Co(0001)-supported Al5 cluster (lowest form found, unreacted with the surface) was studied in r²SCAN+rVV10 (remark: this method missed its lab check; a larger cell may hold a lower, longer shape), where its binding energy per atom against isolated adatoms (positive if bound) equals 0.23 eV, its energy to detach one atom as an isolated adatom equals 0.47 eV, its energy per atom relative to the bulk metal equals -0.41 eV, its binding energy per atom against free atoms (positive if bound) equals 4.15 eV and its energy to split into adsorbed clusters of 3 and 2 atoms equals 0.59 eV.
Within harmonic transition-state theory on RPBE//rev-vdW-DF2, the reaction Ru(C6H6)(chd)* → Ru(C6H6)* + chd* on Ru(0001) precovered with 5.0 O per nm² (1.59 nm² cell, chd: 1,3-cyclohexadiene) (remark: the path may rise further; any barrier to entering the layer is left out; only an estimate, as no saddle converged; may be too fast, as any rise to the separated fragments isn't counted) is found to have a log10 of the reaction probability per collision from the gas (300 °C, if the layer doesn't block it) of -21.5.
Within PBEsol on r²SCAN geometries, slip by 1/2[1-10] on the (111) plane in cubic silicon carbide (SiC) (F-43m) (in the shuffle set) (remark: not checked against measurements) is found to have a unstable stacking fault energy (relaxed only along the normal) of 3716 mJ/m².
W on In's site with added H near the interface of amorphous Al2O3 on amorphous In3GaZn2O8 (2.5 Å into the amorphous In3GaZn2O8 from interface 1) was studied in HISS (remark: one site in one model; includes a wider rearrangement of the stack; not checked against measurements), where its binding energy (positive if bound) relative to a free H atom (charge +2 before and after) equals 2.79 eV.
a regular O atom near the interface of amorphous SiO2 on amorphous InGaZnO4 (2.2 Å into the amorphous InGaZnO4 from interface 2, total charge +1, reaction: O-H → H on another O, sought towards the channel's middle) was studied in HSE06 + transition-state theory with a kT/h prefactor (remark: one path at one site in one model; not checked against measurements), where its log10 of the zero-point-corrected forward rate per second (at 125 °C) equals 6.0 and its log10 of the zero-point-corrected forward rate per second (at 400 °C) equals 9.0.
the gas-phase dissociative ionization e⁻ + SbH2(OiPr) → SbH(OiPr) + H⁺ + 2 e⁻ was studied in PBE0-D3(BJ)//ωB97X-D3(BJ) (remark: not checked against measurements), where its thermochemical threshold energy at 0 K equals 16.25 eV.
Within HSE06 + Boltzmann transport with a constant relaxation time, inverse perovskite Sc₃AlC (r2SCAN structure) (remark: the same calculation in r2SCAN missed its lab check on Hall coefficients for a constant mean free path; its Fermi surface is small, so slight doping could change this greatly) is found to have an ordinary weak-field Hall coefficient at 295 K (negative if electron-like) of -127 ×10⁻¹⁰ m³/C.
Within ωB97M-V//ωB97X-D3(BJ), RhCl₂Br⁻(g) → RhClBr(g) + Cl⁻(g) (remark: not checked against measurements; a ground state's spin is unsure) is found to have a dissociation energy at 0 K of 2.67 eV.
Within DFT-r2SCAN, monoclinic (P21/c) HfO2 with Ca on 3.12% of the cation sites and Nb on 6.25% of the cation sites (stress-free, one quasi-random Hf29Nb2CaO64 cell) (remark: not checked against measurements) is found to have a shortest edge of the pseudocubic cell of 5.113 Å, a middle edge of the pseudocubic cell of 5.183 Å and a longest edge of the pseudocubic cell of 5.294 Å.
The reaction H2 → H* + H* (with one H going to the surface's N) on bare TiN(100) surface (1.16 nm² cell) was studied in RPBE//r²SCAN+rVV10 (remark: not checked against measurements), where its reaction energy (from the separated reactants to the adsorbed products) equals 0.95 eV.
Within r²SCAN+rVV10, H₂O on bare alpha-Al₂O₃(1-102) (coverage 0.82 per nm², intact) is found to have a shortest bond from adsorbate O to surface Al of 1.92 Å, a shortest hydrogen bond (O-H···O, from the adsorbate's H to the acceptor) of 1.54 Å and a largest change in O-H bond length on adsorption of 0.084 Å.
Within ωB97X-D3(BJ), gaseous SiMe(NEt2) (name: (diethylamido)(methyl)silicon) is found to have a Si-C distance (center to ligand) of 1.906 Å, a Si-N distance of 1.713 Å and a C-Si-N angle of 102 degrees.
An ordered monolayer of the carboxylic acid C7H6O2 (R-COOH → RCOO* + ½ H2, R = phenyl) on bare Mo(110) (4.77 molecules per nm², 2 per cell) was studied in rev-vdW-DF2 (remark: not checked against measurements; a carboxylate has bent over, and binds through its carbon too), where its reaction energy per molecule (from the uncoated surface and the gas, negative if favourable) equals -2.52 eV and its reaction energy per area (from the uncoated surface and the gas, negative if favourable) equals -12.0 eV/nm².
Within binary-encounter-Bethe (BEB) theory on Hartree-Fock orbitals with an ωB97M-V threshold, gaseous AsI (name: arsenic monoiodide) (remark: not checked against measurements) is found to have a total electron-impact ionization cross section at 10 eV of 0.457 Å², a total electron-impact ionization cross section at 12 eV of 1.42 Å², a total electron-impact ionization cross section at 15 eV of 3.44 Å², a total electron-impact ionization cross section at 20 eV of 5.87 Å², a total electron-impact ionization cross section at 30 eV of 8.45 Å² and a total electron-impact ionization cross section at 50 eV of 9.68 Å².
A C atom (in C2H5; bonded to 3 H and C) of reacted AlEt3 (split into C4H10Al (on Si) and C2H5 (on Si)) on bare (100)-oriented silicon surface with asymmetric dimers in a primitive (2×2) pattern (coverage 0.85 per nm²) was studied in r²SCAN ΔSCF on r²SCAN+rVV10 geometries (remark: not checked against measurements; other products may be lower), where its core-level C 1s binding-energy shift (relative to C bonded to 3 H and C in gaseous AlEt3) equals -0.76 eV, its initial-state part of the C 1s shift (relative to C bonded to 3 H and C in gaseous AlEt3) equals 0.99 eV and its final-state (screening) part of the C 1s shift (relative to C bonded to 3 H and C in gaseous AlEt3) equals -1.75 eV.
Gallium-site antimony in monoclinic IGZO (InGaZnO₄) (P2/m) (Ga and Zn ordered in rows, charge +1, spin 1/2, about Cs symmetry, nucleus: O with 1 Sb at 2.02 Å and 3 In at 2.25 to 2.27 Å, 2.02 Å from the atom with the most spin) was studied in DFT-HSE06 (remark: this charge is never the stable one), where its principal ¹⁷O hyperfine value (smallest in size) equals -74.6 MHz, its principal ¹⁷O hyperfine value (middle in size) equals -74.7 MHz, its principal ¹⁷O hyperfine value (largest in size) equals -120 MHz and its core-polarization part of the isotropic ¹⁷O hyperfine coupling equals 11.0 MHz.
CH₃CCHC on Ni/Si-terminated NiSi(111) was studied in optB88-vdW//rev-vdW-DF2 (remark: the same calculation in rev-vdW-DF2 missed its lab check), where its formation energy (against CH4(g) and H2(g)) equals 3.76 eV.
Within DFT-r2SCAN, silicon-site germanium next to potassium at an interstitial site in α-quartz silica (charge +1) is found to have a Bader charge of O (one atom 3.2 Å from the defect's centre, the higher in value of 2 sorts there) of -1.43 e, a Bader charge of O (one atom 3.4 Å from the defect's centre) of -1.63 e, a Bader charge of Si (one atom 3.7 Å from the defect's centre) of 3.26 e, a Bader charge of O (one atom 3.7 Å from the defect's centre) of -1.63 e, a Bader charge of Si (one atom 3.8 Å from the defect's centre) of 3.25 e and a Bader charge of O (one atom 4.2 Å from the defect's centre) of -1.63 e.
Within transition-state theory on r²SCAN+rVV10 with PBEsol's prefactor, a single Cu adatom on Ta(110) with Ni in a quarter of its top layer (remark: not checked against measurements; the program warned about an electronic state; the slab's magnetism may be an artefact; the added element's arrangement is assumed; the prefactor is assumed, and may be tenfold off) is found to have a rate per path of exchange with a surface atom (25 °C) of 3.9 s⁻¹, a rate per path of exchange with a surface atom (100 °C) of 930 s⁻¹, a rate per path of exchange with a surface atom (250 °C) of 480000 s⁻¹ and a rate per path of exchange with a surface atom (400 °C) of 1.5e+07 s⁻¹.
Within PBE0-D3(BJ), the gas-phase reaction AlBr3 → AlBr2 + Br (remark: not checked against measurements) is found to have a reaction enthalpy at 298 K of 395.4 kJ/mol and a reaction entropy at 298 K and 1 bar of 142 J/(mol K).
Oxygen-site carbon next to the oxygen vacancy in bixbyite indium oxide (Ia-3) (charge +1, spin 1/2, about C1 symmetry, nucleus: In with 5 O at 2.18 to 2.26 Å and 1 C at 2.21 Å, 2.21 Å from the atom with the most spin) was studied in DFT-HSE06 (remark: this charge is never the stable one), where its quadrupole coupling eQVzz/h of ¹¹⁵In equals -208 MHz, its field-gradient asymmetry η equals 0.65, its net spin on the atom (in its Voronoi cell) equals 0.006 electrons, its net s spin on the atom (in its PAW sphere) equals -0.003 electrons, its net p spin on the atom (in its PAW sphere) equals 0.002 electrons and its net d spin on the atom (in its PAW sphere) equals 0.004 electrons.
Within r²SCAN+rVV10, AlMe2(OiPr) adsorbed on hydroxylated monoclinic HfO2(-111), with 2.3 terminal OH, 2.3 bridging OH and 2.3 H2O per nm² (coverage 0.76 per nm², intact) is found to have a shortest bond from adsorbate O to surface Hf of 2.20 Å, a shortest bond from adsorbate Al to surface O of 1.86 Å, a largest change in Al-O bond length on adsorption of 0.140 Å, a largest change in C-O bond length on adsorption of 0.028 Å and a largest change in Al-C bond length on adsorption of 0.026 Å.
the HfCl₃ + OH dissociation channel of the isolated HfCl₃(OH) molecule was studied in ωB97M-V//ωB97X-D3(BJ) (remark: not checked against measurements), where its bond dissociation energy at 0 K equals 5.78 eV.
Within r²SCAN+rVV10, RuO4 adsorbed on a full inhibitor layer of pyrrole (bound by pyrrole → C4H4N* + ½ H2; 4.0 per nm²), less one molecule per cell, on clean Cu(111) (1.48 nm² cell) is found to have a shortest distance from the molecule's O to the surface's Cu of 1.95 Å, a height of the precursor's Ru above the undisturbed layer's top heavy atom of -1.7 Å and a net Bader charge of the adsorbed molecule of -2.03 e.
interstitial O in amorphous Ga2O3 (at a site where it rests at charge 0 as a peroxide ion, with O bonded to Ga at 1.95 Å, Ga at 2.01 Å, and O bonded to Ga at 2.02 Å, Ga at 2.13 Å, Fermi level at the conduction band minimum, against ½O2) was studied in DFT-r2SCAN (remark: a learned potential made the glass; not checked against measurements, and a related check on crystals missed; a single hole may be bound too weakly; one site in one model), where its formation energy (charge -1) equals 0.17 eV.
Within rev-vdW-DF2, the cubic PdAl (201) surface (P2₁3) (outer planes as cut: Pd/Pd/Pd/Al at depths of 0.0/0.4/0.6/0.8 Å) (remark: not checked against measurements) is found to have a surface energy (at mid-range chemical potentials) of 2.00 J/m², a surface energy (Al-poor limit) of 1.87 J/m² and a surface energy (Al-rich limit) of 2.14 J/m².
Within ωB97M-V//ωB97X-D3(BJ), the gas-phase ion-pair formation e⁻ + Si(allyl)F3 → SiF3⁻ + allyl⁺ + e⁻ (remark: not checked against measurements) is found to have a thermochemical threshold energy at 0 K of 9.14 eV.
Within r²SCAN+rVV10, tetrakis(ethylmethylamido)hafnium adsorbed on amorphous MoO₃ with an OH density of 4.1 nm⁻², as a model of native Mo oxide (1.46 nm² cell) (remark: an electron probably moves on adsorption; one patch of a glass that a learned potential made) is found to have a shortest distance from the molecule's Hf to the surface's O of 2.19 Å, an elongation of the molecule's most stretched Hf-N bond on adsorption of 4 % and a net Bader charge of the adsorbed molecule of 0.96 e.
Silicon-site indium in beta-silicon nitride (charge -3, In relaxed off the site, like an interstitial beside a vacancy, no free-carrier scattering, 1e20 defects/cm³, averaged over directions) was studied in r²SCAN + T-matrix and Boltzmann transport (remark: this method missed its lab check on dopants that give free carriers; this method makes the pure crystal's conductivity far too high), where its lattice thermal conductivity at 300 K (with only the defect's mass change) equals 87.7 W/(m K).
TiF4 adsorbed on Ir(111), with a quarter layer of O in fcc hollows (2×2) (coverage 0.98 per nm², intact) was studied in r²SCAN+rVV10 (remark: partly dissociated, with a bond stretched by over 18%; a bond of the surface opens), where its deformation energy of the surface equals 1.95 eV, its deformation energy of the adsorbate equals 3.18 eV, its interaction energy of the deformed adsorbate and surface equals -5.98 eV, its nonlocal dispersion term of the adsorption energy equals -0.41 eV, its zero-point energy change on adsorption equals 0.03 eV and its highest harmonic wavenumber of the adsorbate equals 775 cm-1.
Within DFT-HSE06, delta-yttrium dihydride (r2SCAN structure) is found to have a mean Fermi velocity of 7.96 ×10⁵ m/s.
ring fragment cyclo[CCHCHCHCH] adsorbed on the Al-terminated Al₃Ti(110) facet was studied in rev-vdW-DF2 (remark: this method missed its lab check), where its formation energy (against CH4(g) and H2(g)) equals 5.83 eV.